With DFT-HSE06, we obtain for copper(II) cyanamide in Cmcm (on the lattice of NiCN2) (remark: doubtful: the cells may be in different spin or electronic states, so their differences needn't come from the stated change) a calculated band gap of 0.0 eV.
Calculations on Na2SrCdCl6 in Fm-3m with LC-ωPBE yield a calculated band gap of 10.2 eV.
Calculations on sodium tetrathioarsenate in Pmn21 (on the lattice of Ag3AsS4) with DFT-HSE06 yield a calculated band gap of 3.0 eV.
Calculations on YScIn2N4 in Pmm2 (-2% uniaxial strain along [001]) with DFT-HSE06 yield a calculated band gap of 2.6 eV.
Calculations on Sn4PbSi3 in R3m with HISS yield a calculated band gap of 0.0 eV.
Calculations on SnZrCl6 in R-3 (-0.8% uniaxial strain along [0001]) with DFT (LDA) yield a calculated band gap of 2.2 eV.
Calculations on Ag8Al in I4/mmm (+3% biaxial strain in the (110) plane) with DFT-HSE06 yield a calculated band gap of 0.0 eV.
Calculations on CaMg2P2 in P-3m1 with DFT-HSE06 yield a calculated band gap of 2.1 eV.